Computed values

indium antimony telluride (space group Immm), at 1 GPa
functional: PBEsol
calculated band gap: 0.00 eV

Ca3NSb (space group Pm-3m), at 3 GPa
functional: HSE06@PBE
calculated smallest direct gap: 1.251 eV

Ti2PbO2 (space group I4/mmm)
functional: r2SCAN+rVV10
magnetic moment: 0.28 μB/atom

Be2Zn3CdSeS3Te2 (space group P1)
functional: PBEsol
highest zone-centre vibration of the computed cell: 520.5 cm⁻¹
energy of mixing from Be2Zn3CdSe4Te2 and Be2Zn3CdS4Te2 in the P1 structure: 9.130 meV/atom